DFT results

| Formula | Functional | Remark | Result |
|---|---|---|---|
| K$_{0.5}$Na$_{0.5}$TaO$_3$/PbSnO$_3$ heterojunction, strained to Ba$_{0.5}$Pb$_{0.5}$TiO$_3$ (001) | a dielectric-dependent hybrid with spin–orbit coupling | - | hole barrier from the first layer into the second -0.604 eV; calculated first layer's gap 3.91 eV; calculated second layer's gap 3.21 eV |
| Zn$_{0.375}$Cd$_{0.625}$S$_{0.0625}$Se$_{0.9375}$/In$_{0.1875}$Al$_{0.8125}$As$_{0.5}$Sb$_{0.5}$ heterojunction, strained to ZnS$_{0.25}$Te$_{0.75}$ (110) | HSE06 with spin–orbit coupling | - | hole barrier from the first layer into the second -1.07 eV; calculated first layer's gap 1.66 eV; calculated second layer's gap 1.40 eV |
| BaTiO$_3$/SrTi$_{0.5}$Ge$_{0.5}$O$_3$ heterojunction, strained to SrTiO$_3$ (001) | a dielectric-dependent hybrid with spin–orbit coupling | - | hole barrier from the first layer into the second 0.0847 eV; calculated first layer's gap 3.20 eV; calculated second layer's gap 4.63 eV |
| In$_{0.0625}$Al$_{0.125}$Ga$_{0.8125}$N/AlGaN (Al fraction 0.375) heterojunction, strained to GaN (10−10) | HSE06 with spin–orbit coupling | this method failed a lab check: barrier for holes | hole barrier from the first layer into the second 0.235 eV |
| GaAsSb (Sb fraction 0.125)/ZnCdS (Zn fraction 0.4375) heterojunction, strained to GaAs (110) | HSE06 with spin–orbit coupling | - | hole barrier from the first layer into the second 1.74 eV; calculated first layer's gap 1.07 eV; calculated second layer's gap 2.50 eV |
| PbHf$_{0.5}$Sn$_{0.5}$O$_3$/Ba$_{0.5}$Pb$_{0.5}$SnO$_3$ heterojunction, strained to NdScO$_3$ (001) | a dielectric-dependent hybrid with spin–orbit coupling | - | hole barrier from the first layer into the second 0.531 eV; calculated first layer's gap 3.21 eV; calculated second layer's gap 3.14 eV |
| InAs/Zn$_{0.5}$Cd$_{0.5}$Se$_{0.6875}$Te$_{0.3125}$ heterojunction, strained to InAs (110) | HSE06 with spin–orbit coupling | - | hole barrier from the first layer into the second 0.517 eV; calculated first layer's gap 0.300 eV; calculated second layer's gap 1.35 eV |
| β-Al$_{0.25}$In$_{0.25}$Ga$_{1.5}$O$_3$/β-Al$_{0.5}$In$_{0.25}$Ga$_{1.25}$O$_3$ heterojunction, strained to β-Al$_{0.25}$In$_{0.25}$Ga$_{1.5}$O$_3$ (−201) | a dielectric-dependent hybrid with spin–orbit coupling | this method failed a lab check: barrier for holes | hole barrier from the first layer into the second -0.0540 eV |